Computed values

We ran r2SCAN on an unrelaxed geometry taken from a crystal on gaseous Cr(C11H11)2 (C11H11 has SMILES Cc1ccc(C)[c-]2cccc12) (from the crystal with space group Cc, 4 formula units per primitive cell) and found that its E(S = 2) − E(S = 1) is 48 kJ/mol and its E(S = 0) − E(S = 1) is 106 kJ/mol.